PBE0@PBE gives trigonal LaLuO2S (P3m1) (-1.5% (0001) biaxial strain) a theoretical energy gap of 4.78 eV.